{"formula": "Tl5Te2Br", "sg": "No. 140", "xc": "r2SCAN+rVV10", "elastic tensor component C11 [GPa]": 46.1, "elastic tensor component C12 [GPa]": 18.4, "elastic tensor component C13 [GPa]": 14.5, "elastic tensor component C33 [GPa]": 42.6, "elastic tensor component C44 [GPa]": 11.6, "elastic tensor component C66 [GPa]": 13.1}
{"formula": "PuAl4", "sg": "No. 74", "xc": "DFT-r2SCAN", "size of the spin moment per plutonium atom with spin-orbit interaction included [μB]": 4.72}
{"formula": "K4Ac3US8", "sg": "R-3m", "xc": "r2SCAN+rVV10", "occupation n_3p per K atom": 6.0, "barycentre of the filled part of the K 3p band referenced to the valence band edge Ev [eV]": -14.85, "occupation n_6d per Ac atom": 1.8, "occupation n_5f per Ac atom": 0.4, "barycentre of the filled part of the Ac 5f band referenced to the valence band edge Ev [eV]": -3.17, "occupation n_6d per U atom": 1.9}
{"formula": "K2Se5", "sg": "P212121", "xc": "r2SCAN+rVV10", "ΔE(VB1–VB2) [eV]": 0.00}
{"formula": "CaSc2In9", "sg": "No. 123", "xc": "DFT-r2SCAN", "⟨V_Bader⟩(Ca) [Å3]": 14.2, "⟨V_Bader⟩(Sc) [Å3]": 13.5, "⟨V_Bader⟩(In) [Å3]": 26.9}
{"formula": "C16H6O8Zn2", "sg": "C2/c", "xc": "r2SCAN+rVV10", "calculated VBM–CBM gap [eV]": 3.23}
{"formula": "LaTaRu2", "sg": "P4/mmm", "xc": "DFT-r2SCAN", "reflectivity (450 nm) [%]": 52, "reflectivity (550 nm) [%]": 52, "reflectivity (633 nm) [%]": 59, "reflectivity (650 nm) [%]": 59}
{"formula": "KCuCrSe2S", "sg": "No. 11", "xc": "DFT-r2SCAN", "calculated VBM–CBM gap [eV]": 0.00}
{"formula": "C36H34N2NiO6", "sg": "No. 2", "xc": "r2SCAN+rVV10 shifted to the HSE06 gap", "RI (long-wavelength limit)": 1.83, "electronic dielectric constant": 3.36, "real refractive index (589 nm)": 1.95, "long-wavelength birefringence": 0.340, "optical anisotropy Δn (589 nm)": 0.538, "Abbe coefficient": 6.1}
{"formula": "La15GdO24", "sg": "C2", "xc": "r2SCAN shifted to the HSE06 gap", "RI (long-wavelength limit)": 1.94, "electronic dielectric constant": 3.78, "real refractive index (589 nm)": 1.98, "long-wavelength birefringence": 0.002, "optical anisotropy Δn (589 nm)": 0.002, "Abbe coefficient": 37}
{"formula": "La6Ag2O", "sg": "No. 14", "xc": "DFT-r2SCAN", "occupation n_5d per La atom": 2.1, "occupied La 5d band center relative to the Fermi level [eV]": -1.23, "occupation n_4f per La atom": 0.1, "occupied La 4f band center relative to the Fermi level [eV]": -1.59, "occupation n_4d per Ag atom": 9.7, "occupied Ag 4d band center relative to the Fermi level [eV]": -5.34}
{"formula": "Sr2InAs2", "sg": "No. 36", "xc": "r2SCAN+rVV10", "unscreened intraband plasma energy [eV]": 1.94, "lowest principal unscreened plasma frequency [eV]": 1.03, "lowest plasmon excitation energy [eV]": 12.22, "absorptance averaged over the solar spectrum in the opaque limit [%]": 67, "light transmittance τv of a 10 nm layer [%]": 50, "width of the hyperbolic frequency range [eV]": 0.39}
{"formula": "C6H5FN2O2", "sg": "No. 14", "xc": "r2SCAN+rVV10", "CBM effective mass [m_0]": 3.60}
{"formula": "Mg2HfTiRh4", "sg": "P4/mmm", "xc": "DFT-r2SCAN", "width of the hyperbolic frequency range [eV]": 0.00, "average interband ε₂ between 800 and 2500 nm": 53}
{"formula": "PuTcB2", "sg": "No. 62", "xc": "DFT-r2SCAN", "magnitude of CQ(B) [MHz]": 0.270, "highest pure quadrupole resonance frequency of boron [MHz]": 0.146}
{"formula": "SrFe(AsO4)2", "sg": "No. 12", "xc": "DFT-HSE06", "maximum magnitude of the atomic-sphere moment μ(Fe) [μB]": 3.34}